DFT results

| compound | case | method | remark | energy with respect to the mean of the two adjacent charge states (positive means this state is never stable) [eV] |
|---|---|---|---|---|
| a-InGaZnO4 cooled at a rate of 270 × 10¹² K/s | O vacancy (charge +1; the missing O was bonded to 1 In, 1 Ga and 2 Zn; nearest metals Ga at 1.9 Å, In at 2.2 Å, Zn at 2.4 Å, Zn at 2.6 Å and Ga at 3.4 Å) | HSE06 | not checked against measurements; a learned potential made the glass | 0.96 |